According to r²SCAN+rVV10, La3Bi2Te [Immm, #71] has a reflectivity (450 nm) of 36 %, a reflectivity (550 nm) of 36 %, a reflectivity (633 nm) of 35 % and a reflectivity (650 nm) of 35 %.
According to r2SCAN, Y3Pt4In2 [C2/m] has a reflectivity (450 nm) of 43 %, a reflectivity (550 nm) of 46 %, a reflectivity (633 nm) of 56 % and a reflectivity (650 nm) of 58 %.
At the r2SCAN level, Y2GaSi2 [C2/m, #12] shows a reflectivity (450 nm) of 47 %, a reflectivity (550 nm) of 49 %, a reflectivity (633 nm) of 50 % and a reflectivity (650 nm) of 51 %.
According to r2SCAN, DySnGe [Cmcm, #63] has a reflectivity (450 nm) of 48 %, a reflectivity (550 nm) of 50 %, a reflectivity (633 nm) of 55 % and a reflectivity (650 nm) of 55 %.
According to r2SCAN, KGa [Pnma] has a reflectivity (450 nm) of 42 %, a reflectivity (550 nm) of 42 %, a reflectivity (633 nm) of 34 % and a reflectivity (650 nm) of 32 %.
At the r2SCAN level, Ti2SnN [R3m, #160] shows a reflectivity (450 nm) of 49 %, a reflectivity (550 nm) of 50 %, a reflectivity (633 nm) of 50 % and a reflectivity (650 nm) of 50 %.
According to r2SCAN, Pd9AuAl2 [P4/mmm, #123] has a reflectivity (450 nm) of 55 %, a reflectivity (550 nm) of 62 %, a reflectivity (633 nm) of 65 % and a reflectivity (650 nm) of 65 %.
At the r2SCAN level, Zr3PdPt2In2Al [Amm2, #38] shows a reflectivity (450 nm) of 50 %, a reflectivity (550 nm) of 57 %, a reflectivity (633 nm) of 58 % and a reflectivity (650 nm) of 57 %.